An In atom (bonded to 4 O; to 5 O without the defect; 2.39 Å from the defect) at an O vacancy (charge +2; the missing O was bonded to 2 In and 2 Zn; nearest metals In at 2.4 Å, Zn at 2.4 Å, Zn at 2.5 Å, In at 2.7 Å and Ga at 3.4 Å) in a-InGaZnO₄ (low density, 5.24 g/cc) was studied in DFT (r2SCAN) (remark: such values missed their lab check, which had only other elements; a learned potential made the glass), where its ¹¹⁵In nuclear quadrupole coupling constant (C_Q) equals -253 MHz and its asymmetry parameter η of the electric field gradient tensor equals 0.63.